Computed values

In3GaTeSe3 (Pm), sheet, 2-layer / r2SCAN+D3(BJ) / mean distance to the nearest neighbour: 2.597 Å / height between the outermost atoms: 13.88 Å / mean spacing of the layers: 8.520 Å
CaAlAsO (P63mc), (11-20) surface, 5.8 Å film / HSE06 / calculated band gap: 2.42 eV